Simulation summary

crystal, case, theory, remark, result
Li + Xe system (two neutral atoms in free space), "lowest electronic state found, the interaction energy over the bare nuclei's repulsion", scalar-relativistic r2SCAN, not checked against measurements, ratio of the interatomic potential to the unscreened nuclear Coulomb repulsion at 0.8 Å 0.0335; ratio of the interatomic potential to the unscreened nuclear Coulomb repulsion at 0.9 Å 0.0256; ratio of the interatomic potential to the unscreened nuclear Coulomb repulsion at 1 Å 0.0200; ratio of the interatomic potential to the unscreened nuclear Coulomb repulsion at 1.1 Å 0.0159; ratio of the interatomic potential to the unscreened nuclear Coulomb repulsion at 1.2 Å 0.0126; ratio of the interatomic potential to the unscreened nuclear Coulomb repulsion at 1.3 Å 0.00992
As + Nb system (two neutral atoms in free space), "lowest electronic state found, the interaction energy over the bare nuclei's repulsion", scalar-relativistic r2SCAN, not checked against measurements, ratio of the interatomic potential to the unscreened nuclear Coulomb repulsion at 0.3 Å 0.132; ratio of the interatomic potential to the unscreened nuclear Coulomb repulsion at 0.35 Å 0.104; ratio of the interatomic potential to the unscreened nuclear Coulomb repulsion at 0.4 Å 0.0819; ratio of the interatomic potential to the unscreened nuclear Coulomb repulsion at 0.45 Å 0.0663; ratio of the interatomic potential to the unscreened nuclear Coulomb repulsion at 0.5 Å 0.0545; ratio of the interatomic potential to the unscreened nuclear Coulomb repulsion at 0.6 Å 0.0346
S + Lu system (two neutral atoms in free space), "lowest electronic state found, the interaction energy over the bare nuclei's repulsion", scalar-relativistic r2SCAN, not checked against measurements, ratio of the interatomic potential to the unscreened nuclear Coulomb repulsion at 2 Å -0.000572
an isolated pair of neutral Y and Os atoms, "lowest electronic state found, the interaction energy over the bare nuclei's repulsion", scalar-relativistic r2SCAN, not checked against measurements, ratio of the interatomic potential to the unscreened nuclear Coulomb repulsion at 0.8 Å 0.0116; ratio of the interatomic potential to the unscreened nuclear Coulomb repulsion at 0.9 Å 0.00781; ratio of the interatomic potential to the unscreened nuclear Coulomb repulsion at 1 Å 0.00523
F + La system (two neutral atoms in free space), "lowest electronic state found, the interaction energy over the bare nuclei's repulsion", scalar-relativistic r2SCAN, not checked against measurements, ratio of the interatomic potential to the unscreened nuclear Coulomb repulsion at 0.6 Å 0.0444; ratio of the interatomic potential to the unscreened nuclear Coulomb repulsion at 0.7 Å 0.0316
Si + Rb system (two neutral atoms in free space), "lowest electronic state found, the interaction energy over the bare nuclei's repulsion", scalar-relativistic r2SCAN, not checked against measurements, ratio of the interatomic potential to the unscreened nuclear Coulomb repulsion at 0.5 Å 0.0718; ratio of the interatomic potential to the unscreened nuclear Coulomb repulsion at 0.6 Å 0.0487; ratio of the interatomic potential to the unscreened nuclear Coulomb repulsion at 0.7 Å 0.0343; ratio of the interatomic potential to the unscreened nuclear Coulomb repulsion at 0.8 Å 0.0254; ratio of the interatomic potential to the unscreened nuclear Coulomb repulsion at 0.9 Å 0.0195; ratio of the interatomic potential to the unscreened nuclear Coulomb repulsion at 1 Å 0.0150
Cl + W system (two neutral atoms in free space), "lowest electronic state found, the interaction energy over the bare nuclei's repulsion", scalar-relativistic r2SCAN, "not checked against measurements; lacks spin-orbit coupling, which matters here", ratio of the interatomic potential to the unscreened nuclear Coulomb repulsion at 1 Å 0.00726; ratio of the interatomic potential to the unscreened nuclear Coulomb repulsion at 1.1 Å 0.00512; ratio of the interatomic potential to the unscreened nuclear Coulomb repulsion at 1.2 Å 0.00354; ratio of the interatomic potential to the unscreened nuclear Coulomb repulsion at 1.3 Å 0.00240; ratio of the interatomic potential to the unscreened nuclear Coulomb repulsion at 1.4 Å 0.00158; ratio of the interatomic potential to the unscreened nuclear Coulomb repulsion at 1.5 Å 0.000966
an isolated pair of neutral Pd and Pt atoms, "lowest electronic state found, the interaction energy over the bare nuclei's repulsion", scalar-relativistic r2SCAN, not checked against measurements, ratio of the interatomic potential to the unscreened nuclear Coulomb repulsion at 0.4 Å 0.0621; ratio of the interatomic potential to the unscreened nuclear Coulomb repulsion at 0.45 Å 0.0484; ratio of the interatomic potential to the unscreened nuclear Coulomb repulsion at 0.5 Å 0.0384; ratio of the interatomic potential to the unscreened nuclear Coulomb repulsion at 0.6 Å 0.0252; ratio of the interatomic potential to the unscreened nuclear Coulomb repulsion at 0.7 Å 0.0169; ratio of the interatomic potential to the unscreened nuclear Coulomb repulsion at 0.8 Å 0.0112
B + Fe system (two neutral atoms in free space), "lowest electronic state found, the interaction energy over the bare nuclei's repulsion", scalar-relativistic r2SCAN, not checked against measurements, ratio of the interatomic potential to the unscreened nuclear Coulomb repulsion at 1.4 Å -0.00103; ratio of the interatomic potential to the unscreened nuclear Coulomb repulsion at 1.5 Å -0.00185
an isolated pair of neutral P and Xe atoms, "lowest electronic state found, the interaction energy over the bare nuclei's repulsion", scalar-relativistic r2SCAN, not checked against measurements, ratio of the interatomic potential to the unscreened nuclear Coulomb repulsion at 2 Å 0.000671; ratio of the interatomic potential to the unscreened nuclear Coulomb repulsion at 2.2 Å 0.000414; ratio of the interatomic potential to the unscreened nuclear Coulomb repulsion at 2.4 Å 0.000322; ratio of the interatomic potential to the unscreened nuclear Coulomb repulsion at 2.6 Å 0.000262; ratio of the interatomic potential to the unscreened nuclear Coulomb repulsion at 2.8 Å 0.000157; ratio of the interatomic potential to the unscreened nuclear Coulomb repulsion at 3 Å 9.14e-05
Cu + Cd system (two neutral atoms in free space), "lowest electronic state found, the interaction energy over the bare nuclei's repulsion", scalar-relativistic r2SCAN, not checked against measurements, ratio of the interatomic potential to the unscreened nuclear Coulomb repulsion at 1.3 Å 0.00258; ratio of the interatomic potential to the unscreened nuclear Coulomb repulsion at 1.4 Å 0.00175; ratio of the interatomic potential to the unscreened nuclear Coulomb repulsion at 1.5 Å 0.00117; ratio of the interatomic potential to the unscreened nuclear Coulomb repulsion at 1.6 Å 0.000760; ratio of the interatomic potential to the unscreened nuclear Coulomb repulsion at 1.8 Å 0.000279; ratio of the interatomic potential to the unscreened nuclear Coulomb repulsion at 2 Å 4.82e-05
Te + W system (two neutral atoms in free space), "lowest electronic state found, the interaction energy over the bare nuclei's repulsion", scalar-relativistic r2SCAN, "not checked against measurements; lacks spin-orbit coupling, which matters here", ratio of the interatomic potential to the unscreened nuclear Coulomb repulsion at 1.1 Å 0.00387; ratio of the interatomic potential to the unscreened nuclear Coulomb repulsion at 1.2 Å 0.00277; ratio of the interatomic potential to the unscreened nuclear Coulomb repulsion at 1.3 Å 0.00200; ratio of the interatomic potential to the unscreened nuclear Coulomb repulsion at 1.4 Å 0.00143; ratio of the interatomic potential to the unscreened nuclear Coulomb repulsion at 1.5 Å 0.00101; ratio of the interatomic potential to the unscreened nuclear Coulomb repulsion at 1.6 Å 0.000673
Si + Cd system (two neutral atoms in free space), "lowest electronic state found, the interaction energy over the bare nuclei's repulsion", scalar-relativistic r2SCAN, not checked against measurements, ratio of the interatomic potential to the unscreened nuclear Coulomb repulsion at 1.1 Å 0.00770; ratio of the interatomic potential to the unscreened nuclear Coulomb repulsion at 1.2 Å 0.00544; ratio of the interatomic potential to the unscreened nuclear Coulomb repulsion at 1.3 Å 0.00388; ratio of the interatomic potential to the unscreened nuclear Coulomb repulsion at 1.4 Å 0.00277; ratio of the interatomic potential to the unscreened nuclear Coulomb repulsion at 1.5 Å 0.00196; ratio of the interatomic potential to the unscreened nuclear Coulomb repulsion at 1.6 Å 0.00135
Ti + Ag system (two neutral atoms in free space), "lowest electronic state found, the interaction energy over the bare nuclei's repulsion", scalar-relativistic r2SCAN, not checked against measurements, ratio of the interatomic potential to the unscreened nuclear Coulomb repulsion at 0.6 Å 0.0400; ratio of the interatomic potential to the unscreened nuclear Coulomb repulsion at 0.7 Å 0.0262; ratio of the interatomic potential to the unscreened nuclear Coulomb repulsion at 0.8 Å 0.0175
an isolated pair of neutral Zr and Nb atoms, "lowest electronic state found, the interaction energy over the bare nuclei's repulsion", scalar-relativistic r2SCAN, not checked against measurements, ratio of the interatomic potential to the unscreened nuclear Coulomb repulsion at 0.7 Å 0.0239; ratio of the interatomic potential to the unscreened nuclear Coulomb repulsion at 0.8 Å 0.0169; ratio of the interatomic potential to the unscreened nuclear Coulomb repulsion at 0.9 Å 0.0117
Ni + Cd system (two neutral atoms in free space), "lowest electronic state found, the interaction energy over the bare nuclei's repulsion", scalar-relativistic r2SCAN, not checked against measurements, ratio of the interatomic potential to the unscreened nuclear Coulomb repulsion at 2.2 Å -3.89e-05; ratio of the interatomic potential to the unscreened nuclear Coulomb repulsion at 2.4 Å -8.12e-05
an isolated pair of neutral Rb atoms, "lowest electronic state found, the interaction energy over the bare nuclei's repulsion", scalar-relativistic r2SCAN, not checked against measurements, ratio of the interatomic potential to the unscreened nuclear Coulomb repulsion at 0.3 Å 0.133; ratio of the interatomic potential to the unscreened nuclear Coulomb repulsion at 0.35 Å 0.104; ratio of the interatomic potential to the unscreened nuclear Coulomb repulsion at 0.4 Å 0.0826; ratio of the interatomic potential to the unscreened nuclear Coulomb repulsion at 0.45 Å 0.0672; ratio of the interatomic potential to the unscreened nuclear Coulomb repulsion at 0.5 Å 0.0557; ratio of the interatomic potential to the unscreened nuclear Coulomb repulsion at 0.6 Å 0.0360
Ne + Sc system (two neutral atoms in free space), "lowest electronic state found, the interaction energy over the bare nuclei's repulsion", scalar-relativistic r2SCAN, not checked against measurements, ratio of the interatomic potential to the unscreened nuclear Coulomb repulsion at 0.4 Å 0.128; ratio of the interatomic potential to the unscreened nuclear Coulomb repulsion at 0.45 Å 0.106; ratio of the interatomic potential to the unscreened nuclear Coulomb repulsion at 0.5 Å 0.0858; ratio of the interatomic potential to the unscreened nuclear Coulomb repulsion at 0.6 Å 0.0564; ratio of the interatomic potential to the unscreened nuclear Coulomb repulsion at 0.7 Å 0.0386; ratio of the interatomic potential to the unscreened nuclear Coulomb repulsion at 0.8 Å 0.0277
Pd + La system (two neutral atoms in free space), "lowest electronic state found, the interaction energy over the bare nuclei's repulsion", scalar-relativistic r2SCAN, not checked against measurements; r2SCAN's free La atom has a configuration that isn't the lowest in CCSD(T), ratio of the interatomic potential to the unscreened nuclear Coulomb repulsion at 1.1 Å 0.00463; ratio of the interatomic potential to the unscreened nuclear Coulomb repulsion at 1.2 Å 0.00308; ratio of the interatomic potential to the unscreened nuclear Coulomb repulsion at 1.3 Å 0.00203; ratio of the interatomic potential to the unscreened nuclear Coulomb repulsion at 1.4 Å 0.00131; ratio of the interatomic potential to the unscreened nuclear Coulomb repulsion at 1.5 Å 0.000813; ratio of the interatomic potential to the unscreened nuclear Coulomb repulsion at 1.6 Å 0.000465
K + Mn system (two neutral atoms in free space), "lowest electronic state found, the interaction energy over the bare nuclei's repulsion", scalar-relativistic r2SCAN, not checked against measurements, ratio of the interatomic potential to the unscreened nuclear Coulomb repulsion at 0.5 Å 0.0678; ratio of the interatomic potential to the unscreened nuclear Coulomb repulsion at 0.6 Å 0.0467; ratio of the interatomic potential to the unscreened nuclear Coulomb repulsion at 0.7 Å 0.0301; ratio of the interatomic potential to the unscreened nuclear Coulomb repulsion at 0.8 Å 0.0200; ratio of the interatomic potential to the unscreened nuclear Coulomb repulsion at 0.9 Å 0.0143; ratio of the interatomic potential to the unscreened nuclear Coulomb repulsion at 1 Å 0.0105
Cs + Tl system (two neutral atoms in free space), "lowest electronic state found, the interaction energy over the bare nuclei's repulsion", scalar-relativistic r2SCAN, "not checked against measurements; lacks spin-orbit coupling, which matters here", ratio of the interatomic potential to the unscreened nuclear Coulomb repulsion at 1.2 Å 0.00306; ratio of the interatomic potential to the unscreened nuclear Coulomb repulsion at 1.3 Å 0.00223; ratio of the interatomic potential to the unscreened nuclear Coulomb repulsion at 1.4 Å 0.00165; ratio of the interatomic potential to the unscreened nuclear Coulomb repulsion at 1.5 Å 0.00123; ratio of the interatomic potential to the unscreened nuclear Coulomb repulsion at 1.6 Å 0.000921; ratio of the interatomic potential to the unscreened nuclear Coulomb repulsion at 1.8 Å 0.000520
Li + Se system (two neutral atoms in free space), "lowest electronic state found, the interaction energy over the bare nuclei's repulsion", scalar-relativistic r2SCAN, not checked against measurements, ratio of the interatomic potential to the unscreened nuclear Coulomb repulsion at 0.1 Å 0.489; ratio of the interatomic potential to the unscreened nuclear Coulomb repulsion at 0.125 Å 0.425; ratio of the interatomic potential to the unscreened nuclear Coulomb repulsion at 0.15 Å 0.369; ratio of the interatomic potential to the unscreened nuclear Coulomb repulsion at 0.2 Å 0.281; ratio of the interatomic potential to the unscreened nuclear Coulomb repulsion at 0.25 Å 0.218; ratio of the interatomic potential to the unscreened nuclear Coulomb repulsion at 0.3 Å 0.174
an isolated pair of neutral Ne and Te atoms, "lowest electronic state found, the interaction energy over the bare nuclei's repulsion", scalar-relativistic r2SCAN, not checked against measurements, ratio of the interatomic potential to the unscreened nuclear Coulomb repulsion at 3 Å 2.25e-05; ratio of the interatomic potential to the unscreened nuclear Coulomb repulsion at 3.25 Å 5.5e-06
an isolated pair of neutral He and Sr atoms, "lowest electronic state found, the interaction energy over the bare nuclei's repulsion", scalar-relativistic r2SCAN, not checked against measurements, ratio of the interatomic potential to the unscreened nuclear Coulomb repulsion at 1.3 Å 0.0105; ratio of the interatomic potential to the unscreened nuclear Coulomb repulsion at 1.4 Å 0.00799; ratio of the interatomic potential to the unscreened nuclear Coulomb repulsion at 1.5 Å 0.00603; ratio of the interatomic potential to the unscreened nuclear Coulomb repulsion at 1.6 Å 0.00456; ratio of the interatomic potential to the unscreened nuclear Coulomb repulsion at 1.8 Å 0.00269; ratio of the interatomic potential to the unscreened nuclear Coulomb repulsion at 2 Å 0.00172